DFT results

| compound | symmetry | system | theory | remark | result | observed |
|---|---|---|---|---|---|---|
| CuC2N2S2 | - | isolated sheet | LDA | doubtful | unit cell dimension a 3.652 Å | - |
| InBi | Pmmn | -3% biaxial strain in the (001) plane | PBEsol | - | unit cell dimension a 5.383 Å; cell length b 6.015 Å; lattice constant c 3.526 Å; volumetric mass density 9.420 g/cm^3; average nearest-neighbor distance 3.094 Å; smallest first-neighbour distance of indium 3.094 Å | - |
| hexagonal Na3Sb | - | - | r²SCAN | - | unit cell dimension a 5.327 Å; lattice constant c 9.486 Å; volumetric mass density 2.717 g/cm^3; average nearest-neighbor distance 3.116 Å | a = 5.36, c = 9.5 Å (α, hexagonal), density = 2.69 g/cm³ (X-ray density) |
| Ba2TiSnO6 | P4/mmm | -0.5% biaxial strain in the (001) plane | PBE | - | unit cell dimension a 4.099 Å; lattice constant c 8.225 Å; volumetric mass density 6.456 g/cm^3; average nearest-neighbor distance 2.189 Å; smallest first-neighbour distance of titanium 1.975 Å; longest Ti–neighbour distance in the first coordination sphere 2.049 Å | - |